Computed values

monoclinic AlBi2BrS4 (No. 12), (1 0 -1) facet by r2SCAN+D4 -> surface formation energy 0.26 J/m²
tetragonal CoNb4Si (No. 124), (2 1 0) facet, spin polarization neglected by r²SCAN -> surface formation energy 2.83 J/m²
cubic MgPt2Ti (No. 225), (3 3 1) facet by r²SCAN -> surface formation energy 1.41 J/m²
hexagonal B6NbSc2 (No. 191), (11-21) facet by r²SCAN -> surface formation energy 2.84 J/m²